Sn segregant at the Ti-terminated Mo(110)/TiN(111) coincidence interface, solute at its lowest-energy site, one per 0.98 nm², with TiN strained 0.2% and -2.7% to fit a 14:13 surface-cell match at 0.8° rotation by r2SCAN (remark: an idealized interface, with no sites tried inside the TiN) -> shortest Sn-Ti distance from the solute 2.76 Å, shortest Sn-Mo distance from the solute 2.79 Å, shortest Sn-N distance from the solute 3.75 Å, Bader charge of the Sn solute -0.64 e, Hirshfeld magnetic moment of the Sn solute 0.00 μB, Voronoi volume of the Sn solute 17.1 Å³